Simulation summary

Within r²SCAN+rVV10 shifted to the HSE06 gap, RbInOSe (Pmc21) is found to have a refractive index n_a at 589 nm of 2.23, a n_b(589 nm) of 2.03 and a refractive index n_c at 589 nm of 1.96.

Within r²SCAN shifted to the HSE06 gap, Ba2InIrO6 (C2/m) is found to have an index of refraction at 589 nm for light polarized 19° from the c-axis of 1.16, a n_b(589 nm) of 1.66 and a principal refractive index at 589 nm (19° from a) of 1.75.

Within r²SCAN+rVV10 shifted to the HSE06 gap, Rb2GeAs2 (Ibam) is found to have a refractive index n_a at 589 nm of 2.81, a n_b(589 nm) of 2.95 and a refractive index n_c at 589 nm of 3.29.

Zr3Pt4Sb4 (I-42m) was studied in r²SCAN shifted to the HSE06 gap, where its ordinary-ray index of refraction at a wavelength of 589 nm equals 5.40 and its refractive index n_c at 589 nm equals 5.28.

Within r²SCAN+rVV10 shifted to the HSE06 gap, K2MnHf2Se6 (C2/m) is found to have a refractive index n for 589 nm light polarised normal to (001) of 2.46, a refractive index n_a at 589 nm of 3.03 and a n_b(589 nm) of 3.08.

Within r²SCAN+rVV10 shifted to the HSE06 gap, TaS2BrCl (P-1) is found to have a refractive index n for 589 nm light polarised almost normal to the a–b plane of 2.38, a refractive index for 589 nm light polarised at an angle of 16° to the b-axis of 2.52 and a principal refractive index at 589 nm (43° from a) of 2.63.

Within r²SCAN shifted to the HSE06 gap, La(OH)S (P21/m) is found to have a refractive index n for 589 nm light polarised normal to (001) of 2.10, a n_b(589 nm) of 2.14 and a refractive index n_a at 589 nm of 2.32.

Within r²SCAN+U+rVV10 shifted to the HSE06 gap, Tl2CuCoO4 (Fddd) is found to have a refractive index n_a at 589 nm of 2.62, a n_b(589 nm) of 2.98 and a refractive index n_c at 589 nm of 2.13.

SrPO3F (P21/c) was studied in r²SCAN shifted to the HSE06 gap, where its index of refraction at 589 nm for light polarized 57° from the c-axis equals 1.57, its n_b(589 nm) equals 1.60 and its principal refractive index at 589 nm (18° from a) equals 1.61.

Within r²SCAN+rVV10 shifted to the HSE06 gap, Cd2P2Se6 (R-3) is found to have an ordinary-ray index of refraction at a wavelength of 589 nm of 3.08 and a refractive index n_c at 589 nm of 2.66.

Rb8As2Se (Immm) was studied in r²SCAN+rVV10 shifted to the HSE06 gap, where its refractive index n_a at 589 nm equals 2.76, its n_b(589 nm) equals 2.51 and its refractive index n_c at 589 nm equals 2.79.

Rb3FeS3 (P21/c) was studied in r²SCAN+rVV10 shifted to the HSE06 gap, where its n_b(589 nm) equals 2.06, its refractive index at 589 nm nearly normal to the bc plane equals 2.08 and its index of refraction at 589 nm for light polarized 4° from the c-axis equals 2.19.

Tl2CePuS4 (P2/m) was studied in r²SCAN+rVV10 shifted to the HSE06 gap, where its refractive index n for 589 nm light polarised almost normal to the a–b plane equals 2.43, its refractive index for 589 nm light polarised at an angle of 42° to the b-axis equals 2.48 and its principal refractive index at 589 nm (42° from a) equals 2.51.

Within r²SCAN+U shifted to the HSE06 gap, Ni2Mn3Fe(PO4)6 (P1) is found to have a principal refractive index at 589 nm (49° from a) of 2.03, a principal refractive index at 589 nm (41° from a) of 2.18 and a refractive index for 589 nm light polarised at an angle of 38° to the b-axis of 2.21.

Within r²SCAN shifted to the HSE06 gap, KLaZrO4 (P-421m) is found to have an ordinary-ray index of refraction at a wavelength of 589 nm of 1.91 and a refractive index n_c at 589 nm of 1.98.

Bi3SbTe6 (P21/m) was studied in r²SCAN+rVV10 shifted to the HSE06 gap, where its n_b(589 nm) equals 5.25, its index of refraction at 589 nm for light polarized 8° from the c-axis equals 5.62 and its refractive index at 589 nm nearly normal to the bc plane equals 6.76.

Rb2TaBr5Cl (I4mm) was studied in r²SCAN+rVV10 shifted to the HSE06 gap, where its ordinary-ray index of refraction at a wavelength of 589 nm equals 1.98 and its refractive index n_c at 589 nm equals 1.99.

YRuF6 (R-3) was studied in r²SCAN shifted to the HSE06 gap, where its ordinary-ray index of refraction at a wavelength of 589 nm equals 1.55 and its refractive index n_c at 589 nm equals 1.57.

Within r²SCAN+rVV10 shifted to the HSE06 gap, Tl3PaBr7 (Cm) is found to have a principal refractive index at 589 nm (55° from a) of 1.99, an index of refraction at 589 nm for light polarized 18° from the c-axis of 1.99 and a n_b(589 nm) of 2.02.

Within r²SCAN+rVV10 shifted to the HSE06 gap, La2H2I3Cl (P3m1) is found to have an ordinary-ray index of refraction at a wavelength of 589 nm of 2.26 and a refractive index n_c at 589 nm of 2.22.

Within r²SCAN+rVV10 shifted to the HSE06 gap, KCeTe2 (R-3m) is found to have an ordinary-ray index of refraction at a wavelength of 589 nm of 2.48 and a refractive index n_c at 589 nm of 2.30.

Within r²SCAN shifted to the HSE06 gap, InRhPuO6 (P-31c) is found to have an ordinary-ray index of refraction at a wavelength of 589 nm of 3.32 and a refractive index n_c at 589 nm of 2.53.

Within r²SCAN+rVV10 shifted to the HSE06 gap, CsKSe (Pnma) is found to have a refractive index n_a at 589 nm of 2.04, a n_b(589 nm) of 2.02 and a refractive index n_c at 589 nm of 2.04.

USbS4 (C2/m) was studied in r²SCAN+rVV10 shifted to the HSE06 gap, where its index of refraction for 589 nm light polarized perpendicular to the bc-plane equals 2.74, its n_b(589 nm) equals 3.47 and its refractive index n_c at 589 nm equals 3.78.